{"formula": "methylated amorphous SiO2 (a model of SiOCH), with 2.8 Si-CH3 and 1.4 OH per nm²", "case": "reaction OH* + imidazole → N2C3H3* + H2O, 1.45 nm² cell, gas at 10 Pa", "xc": "transition-state theory on optB88-vdW//r2SCAN+rVV10", "remark": "not checked against measurements; one patch of a glass that a learned potential made; the slab may have a lower form", "Arrhenius activation energy of desorption of the gaseous product (250 °C) [eV]": 0.43, "log10 of the rate constant of desorption of the gaseous product in s⁻¹ (250 °C)": 10.9}